Calculated properties

[DFT (PBEsol)] PdCdP4 (Pc), on the lattice of PdZnP4: computed band gap = 0.21 eV